[r2SCAN meta-GGA] F_O in low-density a-InGaZnO4 (5.53 g/cm³), mean over sites, E_F = E_CBM, vs. ½F2 and ½O2 (remark: a learned potential made the glass; not checked against measurements): formation energy (charge +1) = -1.08 eV
[r2SCAN+rVV10//rev-vdW-DF2] Ru(C2H5)(CO)/Ru(10-15) (remark: the same calculation in rev-vdW-DF2 missed its lab check): formation energy (against Ru(s), CH4(g), H2O(g) and H2(g)) = 1.72 eV
[optB88-vdW//rev-vdW-DF2] Mo(NH2)(OH) on Mo/N-terminated β-Mo2N(001) (remark: the same calculation in rev-vdW-DF2 missed its lab check; the program warned about an electronic state): formation energy (against Mo(s), NH3(g), H2O(g) and H2(g)) = -1.76 eV
[rev-vdW-DF2] Ti(CH3CH(CH2)CH3)(CH3)Cl2 adsorbed on Al-terminated γ-TiAl(110) (remark: this method missed its lab check): formation energy (against Ti(s), CH4(g), HCl(g) and H2(g)) = -1.42 eV
[optB88-vdW//rev-vdW-DF2] Mo(CO)5 adsorbed on Mo(110) (remark: the same calculation in rev-vdW-DF2 missed its lab check): formation energy (against Mo(s), CH4(g), H2O(g) and H2(g)) = 4.55 eV
[RPBE//rev-vdW-DF2] CH3C(CH2)(CH3)NH2 adsorbed on Cu(111) (remark: the same calculation in rev-vdW-DF2 missed its lab check): formation energy (against CH4(g), NH3(g) and H2(g)) = 4.54 eV
[RPBE//rev-vdW-DF2] chain-C6 adsorbed on Co/Si-terminated CoSi(100), chain-C6: a chain of bare carbon atoms (remark: the same calculation in rev-vdW-DF2 missed its lab check): formation energy (against CH4(g) and H2(g)) = 12.86 eV
[r2SCAN+rVV10//rev-vdW-DF2] CH3C(CH2)NCHC/CoSi2(111) (Si-terminated) (remark: the same calculation in rev-vdW-DF2 missed its lab check): formation energy (against CH4(g), NH3(g) and H2(g)) = 6.35 eV
[RPBE//rev-vdW-DF2] Ir(cyclo[CCH2CH2CHCHCH2CH2CH])(MeCp) adsorbed on Ir(111) (remark: the same calculation in rev-vdW-DF2 missed its lab check): formation energy (against Ir(s), CH4(g) and H2(g)) = 16.49 eV
[optB88-vdW//rev-vdW-DF2] CH2CHCC adspecies on the Si-terminated (011) surface of PtSi (cell axes b < a < c) (remark: the same calculation in rev-vdW-DF2 missed its lab check; the surface itself rearranges): formation energy (against CH4(g) and H2(g)) = 5.27 eV
[r2SCAN+rVV10//rev-vdW-DF2] CH on the (111) surface of rhodium precovered with 15.9 silicon atoms per nm², 1.01 nm² of surface per periodic cell (remark: the same calculation in rev-vdW-DF2 missed its lab check on clean surfaces; the slab's lower magnetic state isn't used): formation energy (against CH4(g) and H2(g)) = 0.93 eV, change in adsorption energy from the clean surface (positive if weaker) = 0.33 eV
[RPBE//rev-vdW-DF2] Ti(cyclo[CCHCHCHCHCH]) adsorbed on Si-terminated C54-TiSi2(111) (remark: the same calculation in rev-vdW-DF2 missed its lab check): formation energy (against Ti(s), CH4(g) and H2(g)) = 6.55 eV
[rev-vdW-DF2] BC adsorbed on NiSi(111) exposing both Ni and Si atoms (remark: this method missed its lab check): formation energy (against BH3(g), CH4(g) and H2(g)) = 0.89 eV
[DD-PBE0] interstitial O in amorphous Ga-Zn oxide (Ga:Zn = 1:1), at a site where it rests at charge 0 as a peroxide ion, with O bonded to Zn at 2.02 Å, Ga at 2.04 Å, Zn at 2.25 Å, and O bonded to Zn at 1.99 Å, Zn at 2.02 Å, Fermi level at the conduction band minimum, against ½O2 (remark: a learned potential made the glass; not checked against measurements, and a related check on crystals missed; one site in one model): formation energy (charge 0) = 0.95 eV, formation energy (charge -2) = -3.08 eV
[DD-PBE0] holes self-trapped as a peroxide in the +2 charge state in amorphous indium zinc oxide (In:Zn atomic ratio 1:3), on atoms within a few Å of an O site at the top of the valence band, originally bonded to Zn at 1.98 Å, Zn at 1.98 Å, In at 2.07 Å, Zn at 2.14 Å, Fermi level at the conduction band minimum, against the perfect film (remark: a learned potential made the glass; not checked against measurements, and a related check on crystals missed; one site in one model): formation energy (charge +2) = 3.25 eV
[r2SCAN+rVV10//rev-vdW-DF2] Mo(C6H6)(ads) on hex. MoSi2(10-11) (Si-term.) (remark: the same calculation in rev-vdW-DF2 missed its lab check): formation energy (against Mo(s), CH4(g) and H2(g)) = 5.65 eV
[HSE06 hybrid DFT] single N-for-O substitution in an amorphous oxide with cation composition In:Ga:Zn = 4:1:1, site: O, original bonds: In 2.05/2.18/2.26/2.46 Å, Fermi level: CBM, reference states: ½N2 and ½O2 (remark: a learned potential made the glass; not checked against measurements, and a related check on crystals missed; one site in one model): formation energy (charge +1) = 5.17 eV, formation energy (charge -1) = 4.47 eV
[optB88-vdW//rev-vdW-DF2] W(CH3C(CH2)(CH3)N) adsorbed on W(110) (remark: the same calculation in rev-vdW-DF2 missed its lab check): formation energy (against W(s), CH4(g), NH3(g) and H2(g)) = 2.43 eV
[optB88-vdW//rev-vdW-DF2] PO adsorbed on RhAl(110) exposing both Al and Rh atoms (remark: the same calculation in rev-vdW-DF2 missed its lab check): formation energy (against H2O(g), PH3(g) and H2(g)) = -1.50 eV
[rev-vdW-DF2] SiI2N(CH3)2 on Si-terminated tetragonal WSi2(112) (remark: this method missed its lab check): formation energy (against CH4(g), NH3(g), SiH4(g), HI(g) and H2(g)) = -2.00 eV
[HSE06 hybrid DFT] interstitial hydrogen in amorphous indium gallium oxide (In:Ga = 1:5), mean across 5 OH sites, each with 2 In and 1 Ga next to its O, Fermi level at the bottom of the conduction band, with respect to ½H2 (remark: a learned potential made the glass; not checked against measurements): formation energy (charge +1) = -0.02 eV
[rev-vdW-DF2] Mo(cyclo[CCHCHCHCHCH])(C6H6) adsorbed on Si-terminated Mo3Si(110) (remark: this method missed its lab check): formation energy (against Mo(s), CH4(g) and H2(g)) = 11.91 eV
[HSE06 hybrid DFT] single N-for-O substitution in an amorphous oxide with cation composition In:Ga:Zn = 1:1:2, mean for 4 sites with 2 gallium and 1 zinc next to the defect anion, Fermi level at the bottom of the conduction band, ½N2 and ½O2 as references (remark: a learned potential made the glass; not checked against measurements, and a related check on crystals missed; a single hole may be bound too weakly): formation energy (charge 0) = 4.45 eV
[rev-vdW-DF2] TiHN adsorbed on TiN(100) exposing both N and Ti atoms (remark: this method missed its lab check): formation energy (against Ti(s), NH3(g) and H2(g)) = 0.25 eV